DFT results

| crystal | symmetry | case | method | average volume per atom [Å³ per atom] |
|---|---|---|---|---|
| Y2H2SeS3 | Pm | +0.75% strain applied along the [010] axis | HSE06+D3(BJ) | 21.0 |